Within TASK, interstitial H near the interface of SiO2 on Si(001) (0.5 Å into the Si from interface 1, bonded to 2 Si at charge +1, bonded to 1 Si at charge -1) (remark: one site in one model; its depth differs with its charge; the same calculation in HSE06 missed its lab check) is found to have a transition level above valence band of Si (+1/0) of 0.64 eV and a transition level above valence band of Si (0/-1) of 0.68 eV.